- BaMg2Ag4Zn [R-3m, No. 166]: HSE06 (remark: doubtful: it includes the strain energy of another functional's geometry) formation energy -0.14 eV atom⁻¹
- Mg4CdZnO6 [C2/m]: DD-PBE0 calculated width of the largest electronic gap close to EF 5.130 eV, calculated highest occupied to lowest unoccupied eigenvalue gap 5.130 eV
- Ir2CoZn [I-4m2, No. 119], (1 0 0) face, film 9.2 angstroms in thickness: HSE12s calculated energy band gap 0.00 eV
- barium orthovanadate [R-3m, No. 166], Ru atom occupying a vanadium lattice site, 1 in every 8 substituted: r²SCAN unit cell dimension a 5.797 Å, c-axis lattice parameter 21.40 Å, ⟨dNN⟩ (dopant site, 4-fold coordination) 1.820 Å, relative change in mean atomic volume 0.542 %